## Sc₂Te₂S [No. 15]
HSE06 results
calculated band gap Eg: 0.51 eV